Calculated properties

According to r²SCAN, one excess Nb atom in Ti5Si3 (pentatitanium trisilicide) (P63/mcm) (kick-out configuration on an Ti site) has an atomic magnetic moment of niobium of 0.01 μB, a trace of the relaxation volume tensor of 14.4 Å^3, a closest Nb-Si contact of 2.60 Å and a closest Nb-Ti contact of 3.11 Å.